Calculations on MoWS3Se in Cm (under biaxial strain of -3% in the (100) plane, other dimensions fixed) with PBE+D3(BJ) (remark: doubtful) yield an electron effective mass m* of 0.45 mₑ.
Calculations on KYS2 in R-3m with PBE yield an electron effective mass m* of 0.59 mₑ.
Calculations on a two-dimensional crystal of ordered W0.25Mo0.75O3 (under an in-plane biaxial strain of +2%) with GLLB-SC yield an electron effective mass m* of 0.82 mₑ.
With LDA, we obtain for rutile HfO2 in P42/mnm an electron effective mass m* of 0.72 mₑ.
With r2SCAN+rVV10, we obtain for SiTe2 in Ibam an electron effective mass m* of 0.38 mₑ.
With GLLB-SC, we obtain for Ba2ZrTiO6 in Pmm2 an electron effective mass m* of 1.88 mₑ.
Calculations on cubic AlLaO3 in Pm-3m ((001) in-plane biaxial strain of +0.8%) with r2SCAN+rVV10 yield an electron effective mass m* of 0.53 mₑ.
Calculations on ordered Ga0.75Al0.25P in Amm2 with PBEsol (remark: doubtful) yield an electron effective mass m* of 0.41 mₑ.
With PBE, we obtain for NbTaAg2O6 in R3 (pressure: 6 GPa) an electron effective mass m* of 0.45 mₑ.
With PBE, we obtain for AlScO3 in I4/mcm an electron effective mass m* of 1.25 mₑ.
With PBEsol, we obtain for ordered Ge0.5Si0.5O2 in C2 an electron effective mass m* of 0.59 mₑ.
With optB88-vdW, we obtain for NaBiOTe in P4/nmm (remark: doubtful: the gap is so narrow that the bands may be inverted) an electron effective mass m* of 0.17 mₑ.
Calculations on ZrTi3O8 in C222 with PW91 yield an electron effective mass m* of 0.65 mₑ.
Calculations on Al4In3P3As4 in R3m ((0001) in-plane biaxial strain of -0.8%) with PBEsol (remark: doubtful) yield an electron effective mass m* of 0.09 mₑ.
With PBE, we obtain for PbF2 in Fm-3m an electron effective mass m* of 0.68 mₑ.
With PBEsol, we obtain for Ti2SnBa3O9 in Cmm2 an electron effective mass m* of 1.06 mₑ.
With rev-vdW-DF2, we obtain for SnGeO2 in Cm an electron effective mass m* of 0.44 mₑ.
Calculations on HfMg4SiO8 in F-43m with LDA yield an electron effective mass m* of 0.39 mₑ.
With AM05, we obtain for Cs2NaAlF6 in Fm-3m an electron effective mass m* of 0.45 mₑ.
Calculations on ZrGe2O6 in C222 (constrained to the TiGe2O6 lattice) with r2SCAN yield an electron effective mass m* of 0.64 mₑ.
With PBE, we obtain for MgZnSn2O6 in R3 (on the lattice of MgZnGe2O6) an electron effective mass m* of 0.30 mₑ.
With optB86b-vdW, we obtain for ZnCd2Cl6 in C2/m (under biaxial strain of +1.6% in the (010) plane, other dimensions fixed) an electron effective mass m* of 0.38 mₑ.
With LDA, we obtain for InZnScO4 in R3m an electron effective mass m* of 0.25 mₑ.
Calculations on CuGaW2O8 in P2 with PBE yield an electron effective mass m* of 1.62 mₑ.
With AM05, we obtain for AlIn5P6 in Cm an electron effective mass m* of 0.07 mₑ.
Calculations on InAl2N3 in Cmc21 (+1% biaxial strain in the (001) plane) with r2SCAN yield an electron effective mass m* of 0.27 mₑ.
With RPBE, we obtain for Sr3Hf2SnO9 in P4/mmm (+1.8% shear strain between [110] and [001]) an electron effective mass m* of 0.42 mₑ.
Calculations on glaserite-type NaK3Se2O8 with rVV10 yield an electron effective mass m* of 0.52 mₑ.
With r2SCAN, we obtain for AlYSc2O6 in R3 an electron effective mass m* of 3.76 mₑ.
With PW91, we obtain for HgZn3S4 in P3m1 (-0.75% biaxial strain in the (0001) plane) an electron effective mass m* of 0.12 mₑ.
With PBE+D3(BJ), we obtain for Sc2Zn2S5 in P-3m1 an electron effective mass m* of 0.39 mₑ.
With PBE, we obtain for ordered Hf0.25Ti0.75O2 in P2 (under biaxial strain of +3% in the (001) plane, other dimensions fixed) (remark: doubtful) an electron effective mass m* of 3.33 mₑ.